DFT results

| Crystal | Space group | Functional | Result |
|---|---|---|---|
| B33 PtHf | No. 63 | r²SCAN | electrons per atom (filled shells, Hf 5d) 2.9; band centre from the Fermi level (filled shells, Hf 5d) -3.00 eV; electrons per atom (filled shells, Pt 5d) 8.8; band centre from the Fermi level (filled shells, Pt 5d) -4.22 eV |
| AgIr2La2 | No. 71 | r²SCAN | mean interband ε2 from 800 to 2500 nm 28 |
| CuCoFe2N | No. 123 | r²SCAN | electrons per atom (filled shells, N 2p) 4.4; band centre from the Fermi level (filled shells, N 2p) -6.95 eV |
| PrSbO4 | No. 14 | r²SCAN | bulk modulus 155 GPa |
| Cr2Ba2OSe2F2 | No. 139 | r²SCAN | permittivity at 633 nm (ε1) 7.3; permittivity at 633 nm (ε2) 1.2 |
| AgPtSc2 | No. 225 | r²SCAN | unscreened plasma energy of free electrons 5.26 eV; lowest plasmon 11.94 eV; plasmonic quality −ε1/ε2 at 633 nm 0.39; sunlight absorbed by an opaque piece 41 %; daylight through a 10 nm film 58 %; mean interband ε2 from 800 to 2500 nm 29 |
| Sn3VNb12 | No. 47 | r²SCAN | elastic constant (C11) 293 GPa; elastic constant (C12) 108 GPa; elastic constant (C13) 114 GPa; elastic constant (C22) 286 GPa; elastic constant (C23) 121 GPa; elastic constant (C33) 278 GPa |
| Sr3FeN3 | Cmcm | r²SCAN | elastic constant (C11) 130 GPa; elastic constant (C12) 43.0 GPa; elastic constant (C13) 44.5 GPa; elastic constant (C22) 148 GPa; elastic constant (C23) 39.0 GPa; elastic constant (C33) 159 GPa |